| crystal | case | method | remark | H binding energy, interstitial reference 5.8 Å into the Al0.25Ga0.75N (positive = bound), n-type limit with E_F at the Al0.25Ga0.75N CBM [eV] |
|---|---|---|---|---|
| O on N's site with added H near the interface of Si3N4 on the polar faces of Al0.25Ga0.75N | cation-polar (0001) Al0.25Ga0.75N/Si3N4 interface #1, site 4.1 Å into Al0.25Ga0.75N | DFT (r2SCAN) | one site in one model; the passivant doesn't stay bonded at the defect; not checked against measurements | 0.93 |